{"compound": "Co(CO)3(NO)* dissociation into Co(CO)3* and NO* on Co(0001)", "method": "rev-vdW-DF2", "remark": "it probably has a faster way to split", "d(Co–O) at the transition state for the bond being cleaved [angstrom]": 2.68, "transition-state imaginary-mode wavenumber with immobile slab atoms, sign dropped [1/cm]": 62, "total net Bader charge of the adsorbed species in the TS geometry [e]": -1.48, "ZPVE correction to the forward barrier height [eV]": -0.01}